Calculated properties

An ordered monolayer of the sulfonic acid C8H18O3S (R-SO3H → RSO3* + ½ H2, R = octyl) on clean cobalt (0001) surface (molecular coverage 4.76 nm⁻², 1 per periodic cell) was studied in optB88-vdW on rev-vdW-DF2 geometries (remark: this kind of calculation missed its lab check; such changes were mostly too negative; noisy by about 0.05 eV), where its work function shift relative to the uncoated surface equals -0.76 eV.

Within r2SCAN on r2SCAN+rVV10 geometries, a surface Ru atom (bonded to 6 Al and 4 Ru, and to N of the adsorbate; 0.2 Å above the adsorbate-free surface's top heavy atom) beside intact adsorbed SiMe3(NMe2) on clean RuAl(110) (adsorbed at an areal density of 1.00/nm²) is found to have an initial-state Bader charge of Ru (no core hole) of -1.47 e and a net Bader charge of the core-ionized ruthenium atom, core-hole charge included of -1.33 e.

the surface reaction CH3NC(CH3)(O)NCH3_ads → CH3NC(CH3)O_ads + CH3N_ads over Ru(10-11) was studied in RPBE//rev-vdW-DF2, where its ETS − EIS, with the adsorbed reactant as initial state equals 0.46 eV.

Within scalar-relativistic Hartree-Fock, an isolated pair of neutral Ti and V atoms (lowest electronic state found, spin-unrestricted) (remark: unlike r2SCAN's) is found to have a Nα − Nβ at R = 1.1 Å of 3, a Nα − Nβ at R = 1.2 Å of 3, a Nα − Nβ at R = 1.3 Å of 3, a Nα − Nβ at R = 1.4 Å of 3, a Nα − Nβ at R = 1.5 Å of 1 and a Nα − Nβ at R = 1.6 Å of 1.